clean Si(001)-2×1, band of the Si-P stretch of PH2 bonded to Si (mixed with the skeletal bend at Si bonded to C, P and two Si; skeletal bend at CH bonded to three Si; one mode per cell) at the reacting site after the step PH3(g) → PH2* + H* (at the two atoms of one dimer (bare Si and bare C)), 2.4 nm² cell
functional: PBEsol
remark: not checked against measurements; the product may have lower forms; less sure, as it couples to atoms that were held; rough, from few k-points
IR intensity per cell summed over both in-plane directions: 34 km/mol

low-cristobalite SiO<sub>2</sub>(101) (single-silanol coverage: 4.9 nm⁻²), band of the rock of CH3 bonded to N (mixed with the antisymmetric deformation of CH3 bonded to N; N-C stretch of CH3 bonded to N; the highest in wavenumber of 3 such; one mode per cell) at the reacting site after the step O-Hf(C5H5)(NMe2)2* → O-HfH(C5H5)(NMe2)* + MeN=CH2 (earlier: HfCp(NMe2)3 binds at O-H and loses NMe2 as HNMe2), 1.6 nm² per periodic cell
functional: r²SCAN+rVV10
remark: not checked against measurements; the product may have lower forms
I<sub>IR</sub> per cell (E ⊥ surface): 7.1 km/mol